Computed values

* scandium orthovanadate (ScVO4) (Cmcm): r2SCAN energy above competing phases 13 meV/atom
* Ag24(AsO4)7(PO4) (R3): HSE06 energy above competing phases 5 meV/atom
* cobalt monophosphide (CoP) (P21/c): r2SCAN energy above competing phases 57 meV/atom, states at Fermi level 0.34 per eV per atom
* V16N17 (P-6m2): r2SCAN energy above competing phases 60 meV/atom, states at Fermi level 0.24 per eV per atom
* Pr3SmPd2Sn2O14 (C2/m): r2SCAN energy above competing phases 12 meV/atom
* TlSnSbO6 (P312): r2SCAN energy above competing phases 35 meV/atom
* Li6Mg5Ni14Cu4Bi16 (R-3m): r2SCAN+rVV10 energy above competing phases 91 meV/atom, states at Fermi level 0.38 per eV per atom
* AgBi4ReO10 (P-1): HSE06 (remark: with spin-orbit coupling) energy above competing phases 103 meV/atom
* IrPt3Sb4 (P-3m1): r2SCAN (remark: with spin-orbit coupling) energy above competing phases 49 meV/atom
* Ta19O20 (Cmmm): r2SCAN energy above competing phases 43 meV/atom, cohesive energy 7.53 eV/atom, states at Fermi level 0.22 per eV per atom
* AlSi23C23N (Cm): r2SCAN energy above competing phases 25 meV/atom
* Ge7V3O20 (Cmmm): r2SCAN+U energy above competing phases 6 meV/atom
* La2Y7HgN9 (P4/mmm): r2SCAN (remark: with spin-orbit coupling) energy above competing phases 41 meV/atom
* Sc10V10C19 (R-3m): r2SCAN energy above competing phases 70 meV/atom, states at Fermi level 0.35 per eV per atom
* Gd3NTe3 (Cmce): r2SCAN+rVV10 (remark: with spin-orbit coupling) energy above competing phases 31 meV/atom
* Ir2InGa (P4/mmm): r2SCAN (remark: with spin-orbit coupling) energy above competing phases 42 meV/atom
* TlBaCaY(C2O4)4·8H2O (I-4): r2SCAN+rVV10 energy above competing phases 37 meV/atom
* PbNi2Re2TeO14 (P3): r2SCAN+U+rVV10 energy above competing phases 74 meV/atom
* Na7EuBe8SiO4(AsO4)7 (I-4): r2SCAN energy above competing phases 22 meV/atom
* LiScHf4Zr15O39 (P1): r2SCAN energy above competing phases 33 meV/atom
* Rb2Si4O9 (P31m): r2SCAN+rVV10 energy above competing phases 66 meV/atom
* Mg7Cu8CdP8 (Pm): r2SCAN energy above competing phases 18 meV/atom, cohesive energy 3.42 eV/atom
* TlCu2O4 (I41/a): r2SCAN+U+rVV10 energy above competing phases 1 meV/atom
* Na3AlTe3 (Pnma): r2SCAN+rVV10 energy above competing phases -19 meV/atom